First-principles data

Calculations on GeSe2Sn [R-3m, no. 166] ((0001) biaxial strain, ε = -0.5%) with PBEsol+SOC yield a volume of 23.7 Å³ per atom.